We ran r2SCAN+rVV10//rev-vdW-DF2 on the sublimation 1/2 Ga2(C3H7S)6(s) → GaC9H21S3(g) (C3H7S has SMILES CC(C)[S-]) (molecular crystal, space group P-1, 1 formula unit per primitive cell, hypothetical packing copied from the Al analogue, an ordered model of a disordered crystal) (remark: the same calculation in rev-vdW-DF2 missed its lab check on differences between like compounds) and found that its sublimation enthalpy at 298 K is 143.6 kJ/mol.

When the sublimation 2 Pr(C2H12B2N)3(s) → Pr2B12C12H72N6(g) (C2H12B2N has SMILES [BH3-][N+]([BH3-])(C)C) (chain-type crystal, SG P21/c, 4 f.u./primitive cell) is calculated with r2SCAN+rVV10//rev-vdW-DF2 (remark: the same calculation in rev-vdW-DF2 missed its lab check on differences between like compounds), the sublimation enthalpy at 298 K is 184.1 kJ/mol.